Simulation summary

| Crystal | Method | Result |
|---|---|---|
| CHA-SiO2 (4 CH2 bridges) | PBE-D4 | stiffness under uniform strain 24.1 GPa; relative static permittivity ε_r(0) 2.99; host–guest binding energy for H2O 37.2 kJ/mol |
| ZSM-22-type SiGeO4 (TON) with 0 NH linkages | PBE-D3 | stiffness under uniform strain 24.8 GPa; index of refraction 1.523; relative static permittivity ε_r(0) 4.22 |
| GaSc[Ir(CN)6]2 framework at an applied strain of −1% | r2SCAN-D4 | stiffness under uniform strain 37.5 GPa; host–guest binding energy for H2O 35.2 kJ/mol; LCD 3.77 Å |
| LaLa[Co(CN)6]2 framework at an applied strain of −1% | PBE-D3 | stiffness under uniform strain 16.0 GPa; host–guest binding energy for H2 11.8 kJ/mol; LCD 4.31 Å |
| CHA-SiO2 (5 CF2 bridges) | PBE-D3 | stiffness under uniform strain 31.3 GPa; relative static permittivity ε_r(0) 3.25; D_calc 1.82 g/cm3 |
| Mg-ZIF with CN at the 2-position and H at the 4- and 5-positions of the linker | The DFT code (rVV10) | stiffness under uniform strain 3.82 GPa; relative static permittivity ε_r(0) 3.06; LCD 10.3 Å |
| Zn ZIF with F at position 2 and N at 4 and 5 | PBE-D4 | stiffness under uniform strain 9.82 GPa; relative static permittivity ε_r(0) 1.97; D_calc 0.937 g/cm3 |
| ZIF-type Mg MOF with linker position 2 occupied by Cl and both 4 and 5 by H | The DFT code (rVV10) | stiffness under uniform strain 4.56 GPa; relative static permittivity ε_r(0) 2.01; D_calc 0.857 g/cm3 |
| ZIF-type Mg MOF with linker position 2 occupied by Br and both 4 and 5 by N | PBE-D3 | stiffness under uniform strain 8.19 GPa; relative static permittivity ε_r(0) 2.30; LCD 10.7 Å |
| ATO framework of SiGeO4 with CF2 at 6 bridging sites | The DFT code (rVV10) | stiffness under uniform strain 28.6 GPa; relative static permittivity ε_r(0) 4.80; D_calc 2.85 g/cm3 |
| ZIF-type Be MOF with linker position 2 occupied by Br and both 4 and 5 by F | PBE-D3 | stiffness under uniform strain 18.0 GPa; relative static permittivity ε_r(0) 2.37; LCD 9.15 Å |
| LAU-type SiO2 with 0 S bridges | The DFT code (rVV10) | stiffness under uniform strain 37.7 GPa; relative static permittivity ε_r(0) 3.37; host–guest binding energy for H2O 35.0 kJ/mol |